Calculated properties

gas-phase reaction GeH3 → GeH2 + H / a collision-limit estimate on r²SCAN-D4//PBE0-D3(BJ) (remark: not checked against measurements) / log10 of an upper bound on the high-pressure rate constant in s⁻¹ (200 °C): -12.7 / log10 of an upper bound on the high-pressure rate constant in s⁻¹ (300 °C): -7.6 / log10 of an upper bound on the high-pressure rate constant in s⁻¹ (400 °C): -4.1
OH-terminated amorphous Al2O3 (7.2 OH nm⁻²), reaction O-H* + GaMe3 → O-GaMe2* + CH4 (GaMe3 = trimethylgallium) at a full inhibitor layer of aniline (bound by aniline + OH* → C6H6N* + H2O; 4.5 per nm²), less one molecule per cell,, 1.11 nm² cell, gas at 10 Pa / transition-state theory on HSE06-D3(BJ)//r²SCAN+rVV10 (remark: not checked against measurements; a higher saddle may lie on the way; one patch of a glass that a learned potential made; the slab has a lower form; with estimated vibrations) / log10 of the net rate per site in s⁻¹, ignoring competing reactions (150 °C): -8.3 / log10 of the net rate per site in s⁻¹, ignoring competing reactions (250 °C): -7.4 / log10 of the net rate per site in s⁻¹, ignoring competing reactions (350 °C): -6.7
S solute at the Σ5(310)[001] STGB in fcc Ag, substituting on the most open Ag site, one solute atom per 1.07 nm² / r2SCAN (remark: this method missed its lab check) / segregation energy from a substitutional site in bulk Ag (negative if bound): -0.10 eV
F-terminated Si(110) (one F per surface Si atom), etch step (*Si)SiF3 + *Si-F → *Si-*Si + SiF4(g) (SiF4 leaving, with a neighbour's F; once the site has reacted with 2 F2), 1.25 nm² cell / HSE06-D3(BJ)//r²SCAN+rVV10 (remark: its k-points omit Γ, so the gap may be too wide) / calculated gap of the thin slab with its surface states (before the step): 2.46 eV / highest occupied level of the slab (before the step, relative to vacuum): -7.43 eV / lowest unoccupied level of the slab (before the step, relative to vacuum): -4.97 eV
gas-phase protolysis Cu(acac)2 + HCOOH → Cu(HCOO)(acac) + Hacac, Hacac: acetylacetone (enol), acac: acetylacetonate / r²SCAN-D4//ωB97X-D3(BJ) (remark: the same calculation in ωB97M-V missed its lab check on transition metals' reaction enthalpies) / reaction enthalpy at 298 K: 19.1 kJ/mol
SiF2N(CH3)2 on Si-terminated NbSi2(10-12) / rev-vdW-DF2 / shortest bond from adsorbate N to surface Si: 1.94 Å / shortest bond from adsorbate Si to surface Nb: 2.60 Å / shortest bond from adsorbate Si to surface Si: 2.65 Å / C-N bond length within the adsorbate: 1.49 Å / N-Si bond length within the adsorbate: 1.92 Å / Si-F bond length within the adsorbate: 1.62 Å
InGaZnO4 (IGZO) in P2/m, monoclinic, (v(In)–Si(Ga)) defect complex, Ga and Zn ordered in rows, charge -1, spin 1/2, on the In site with 6 O at a mean 2.19 Å, about C1 symmetry, nucleus: Si with 4 O at 1.62 to 1.68 Å, part of the defect, 3.82 Å from the atom with the most spin / HSE06 (remark: the isotropic part lacks core polarization) / principal ²⁹Si hyperfine value (smallest in size): -0.35 MHz / principal ²⁹Si hyperfine value (middle in size): 0.45 MHz / principal ²⁹Si hyperfine value (largest in size): 0.50 MHz
hexagonal MoSi2(10-11) surface (Si-terminated) containing one Cu-on-Mo point defect at a depth of 4.6 Å / RPBE on rescaled rev-vdW-DF2 geometries (remark: the same calculation in rev-vdW-DF2 missed its lab check on pure metals) / substitution energy (Cu taken from solid Cu, Mo returned to solid Mo): 2.71 eV